Simulation summary

Compound  System  Theory  Remark  Hirshfeld charge on the Fe atom [e]  Hirshfeld charge on the lone O on the central Fe [e]  Hirshfeld charge on the hydroxo ligand [e]  Hirshfeld spin population on the Fe atom  Hirshfeld spin population on the lone O on the central Fe  Hirshfeld spin population on the hydroxo ligand
gaseous FeO(OH)  name: hydroxooxoiron  ωB97X-D3(BJ)  a ground state's spin is unsure  0.69  -0.41  -0.28  4.08  0.78  0.14